Calculated properties

compound	method	result
vapor-phase ligand metathesis of ScBr₃ with TiCl₄ giving ScBr₂Cl and TiBrCl₃	ωB97X-D3(BJ)	length of the new scandium–chlorine bond in the first reaction product 2.26 Å; Sc-Cl Mayer BO (bond formed, product 1) 1.11; Hirshfeld charge of Sc in the first product 0.63 e; distance between the newly bonded Ti and Br atoms in the second product 2.30 Å; Mayer bond order of the new Ti-Br bond in the second product 1.21; Hirshfeld charge at the Ti center of the second product 0.39 e
vapor-phase ligand metathesis of Sc(C₂H₅)₂Cl with Zn(C₂H₅)₂ giving Sc(C₂H₅)₃ and Zn(C₂H₅)Cl	ωB97X-D3(BJ)	d(Sc-Cl) for the reacting bond of reactant 1 2.34 Å; first-reactant Mayer bond order for the Sc–Cl bond that undergoes reaction 0.95; Hirshfeld atomic charge on scandium in reactant 1 0.55 e; separation between the Zn and C atoms of the second reactant's reacting bond 1.96 Å; Mayer bond order (MBO) of the reactive Zn–C bond in the second reactant 0.97; zinc partial charge in reactant 2 (Hirshfeld scheme) 0.48 e